As₂CaSi (space group I4̄2d) by r2SCAN -> highest longitudinal-optic (LO) polar mode frequency 438 1/cm
Bi₂FeAlO₆ (bismuth iron aluminum oxide) (space group R3) by r2SCAN+U and HSE06 -> highest longitudinal-optic (LO) polar mode frequency 707 1/cm
ZnIrF6 (space group R-3) by r2SCAN and HSE06 -> highest longitudinal-optic (LO) polar mode frequency 651 1/cm
Mg3ZnS4 (space group P-43m) by r2SCAN -> highest longitudinal-optic (LO) polar mode frequency 423 1/cm